{"formula": "InAlS₃", "sg": "P6₁, #169", "xc": "r2SCAN, from the elastic constants", "longitudinal sound speed of a polycrystal [km/s]": 4.16, "shear sound speed of a polycrystal [km/s]": 2.38, "Debye temperature from the elastic constants [K]": 272}
{"formula": "Na₂Se₂O₇", "sg": "P1̄, #2", "xc": "r2SCAN, from the elastic constants", "longitudinal sound speed of a polycrystal [km/s]": 3.86, "shear sound speed of a polycrystal [km/s]": 2.15, "Debye temperature from the elastic constants [K]": 290}
{"formula": "LiNd₆O₄(BO₃)₃F₂", "sg": "C2/c, #15", "xc": "r2SCAN, from the elastic constants", "longitudinal sound speed of a polycrystal [km/s]": 6.01, "shear sound speed of a polycrystal [km/s]": 3.22, "Debye temperature from the elastic constants [K]": 451}
{"formula": "MgHgTe₂", "sg": "P4̄m2, #115", "xc": "r2SCAN+rVV10, from the elastic constants", "longitudinal sound speed of a polycrystal [km/s]": 3.14, "shear sound speed of a polycrystal [km/s]": 1.49, "Debye temperature from the elastic constants [K]": 152}
{"formula": "LiNdCl₄", "sg": "I4₁/a, #88", "xc": "r2SCAN+rVV10, from the elastic constants", "longitudinal sound speed of a polycrystal [km/s]": 4.13, "shear sound speed of a polycrystal [km/s]": 1.86, "Debye temperature from the elastic constants [K]": 214}
{"formula": "Mg₂GaCr₃S₈", "sg": "R3̄m, #166", "xc": "r2SCAN, from the elastic constants", "longitudinal sound speed of a polycrystal [km/s]": 6.38, "shear sound speed of a polycrystal [km/s]": 3.31, "Debye temperature from the elastic constants [K]": 409}
{"formula": "MnFeAl", "sg": "P6₃/mmc, #194", "xc": "r2SCAN, from the elastic constants", "longitudinal sound speed of a polycrystal [km/s]": 6.70, "shear sound speed of a polycrystal [km/s]": 3.97, "Debye temperature from the elastic constants [K]": 547}
{"formula": "2H-CuAlO₂", "xc": "r2SCAN, from the elastic constants", "longitudinal sound speed of a polycrystal [km/s]": 7.72, "shear sound speed of a polycrystal [km/s]": 4.15, "Debye temperature from the elastic constants [K]": 622}
{"formula": "ZnBe2Te3", "sg": "Cc", "xc": "r2SCAN, from the elastic constants", "longitudinal sound speed of a polycrystal [km/s]": 4.42, "shear sound speed of a polycrystal [km/s]": 2.60, "Debye temperature from the elastic constants [K]": 293}
{"formula": "Ga₄SbAs₃", "sg": "P4̄3m, #215", "xc": "r2SCAN+rVV10, from the elastic constants", "longitudinal sound speed of a polycrystal [km/s]": 4.83, "shear sound speed of a polycrystal [km/s]": 2.83, "Debye temperature from the elastic constants [K]": 322}
{"formula": "β-SnB₄O₇", "xc": "r2SCAN, from the elastic constants", "longitudinal sound speed of a polycrystal [km/s]": 8.41, "shear sound speed of a polycrystal [km/s]": 5.32, "Debye temperature from the elastic constants [K]": 852}
{"formula": "LiBO2", "sg": "I-42d", "xc": "r2SCAN, from the elastic constants", "longitudinal sound speed of a polycrystal [km/s]": 10.72, "shear sound speed of a polycrystal [km/s]": 6.46, "Debye temperature from the elastic constants [K]": 1092}